Within r2SCAN+rVV10, RuC₄O₄ [No. 72] is found to have a calculated derivative of the smallest direct gap with respect to ln V of 1.09 eV and a bulk modulus B of 13.6 GPa.
Within r2SCAN+U, Be₃Fe₄Si₃O₁₂Se [No. 3] is found to have a calculated derivative of the smallest direct gap with respect to ln V of 1.15 eV, a d(log moment)/d(log volume) of 0.06 and a bulk modulus B of 127 GPa.
In₆TeO₁₂ [No. 148] was studied in DFT (r2SCAN), where its calculated derivative of the smallest direct gap with respect to ln V equals -5.07 eV and its bulk modulus B equals 171 GPa.
Within r2SCAN+rVV10, C₁₈H₁₆N₁₄O₂Zn [No. 2] is found to have a calculated derivative of the smallest direct gap with respect to ln V of 1.92 eV and a bulk modulus B of 22.1 GPa.